DFT results

We ran HSE06 hybrid DFT on substitutional F on the O site in amorphous In-Ga-O (In:Ga = 3:1) (averaged over 3 sites where the replaced O was coordinated by 1 In and 2 Ga) (remark: a learned potential made the glass; not checked against measurements; some sites trap no further electrons; some of its traps are shallow in r2SCAN, and may ionise in a larger cell) and found that its charge-state transition level (+/-) under the CBM is -1.25 eV. When the etch step *RuO2Cl + *Cl → RuO2Cl2(g) (the Ru is an adatom, and takes Cl from the terrace) on Ru(0001) with 4.0 Cl/nm² on the terrace (1.01 nm² slab cell) is calculated with rev-vdW-DF2//r²SCAN+rVV10 (remark: not checked against measurements; a higher saddle may lie on the way), the activation energy barrier is 0.53 eV, the energy barrier of the back reaction from the adsorbed products is 0.25 eV and the overall barrier including desorption (largest rise from any state to a later one) is 5.47 eV.